DFT results

At the r²SCAN with HSE06's shift level, Si-Mg-O-N glass (cation ratio Si:Mg = 55:45, N/(N+O) = 0.1) (remark: a learned potential made the glass) shows a computed Tauc gap of 5.569 eV and a n (λ = 633 nm) of 1.612.

According to r²SCAN with HSE06's shift, amorphous Ge20Si20Te60 (remark: a learned potential made the glass; this method failed a lab check: Tauc gap, between like materials) has a computed Tauc gap of 0.711 eV.